Computed values

SiO2/Si(001) stack (structure 2), Si dangling bond (backed by three Si, a centre of the Pb family) (charge 0; spin moment 1 μB; 1.3 Å into the Si from the interface; nearest its centre are Si at 0.0 Å, Si at 2.3 Å and Si at 2.3 Å) in a stack by PBEsol on HSE06 geometries (remark: atoms' shifts narrowly missed their lab check; one small model of the interface) → defect-induced initial-state Si 2p CLS of a single atom at 0.0 Å from the centre of the defect 0.28 eV, defect-induced Si 2p core-level binding energy shift (initial-state approximation, mean of 2 atoms at 2.3 Å from the defect centre, lower-valued of 2 groups there) 0.03 eV, defect-induced ΔEB(Si 2p) (initial state, one atom 2.3 Å from the defect center, higher of 2 distinct values there) 0.07 eV, defect-induced initial-state O 1s CLS of a single atom at 3.1 Å from the centre of the defect -0.01 eV, defect-induced ΔEB(O 1s) (initial state, averaged over 2 atoms 3.3 Å from the defect center) 0.01 eV, defect-induced ΔEB(Si 2p) (initial state, averaged over 2 atoms 3.4 Å from the defect center) 0.01 eV